Simulation summary

crystal, case, functional, shortest bond from adsorbate O to surface Ti [Å], largest change in Co-C bond length on adsorption [Å], largest change in C-O bond length on adsorption [Å], largest change in Co-Co bond length on adsorption [Å]
"dicobalt hexacarbonyl tert-butylacetylene adsorbed on chlorinated rutile TiO2(110), with 2.6 terminal Cl and 2.6 bridging Cl per nm²", "coverage 0.44 per nm², intact", r2SCAN+rVV10, 2.29, -0.035, 0.015, -0.014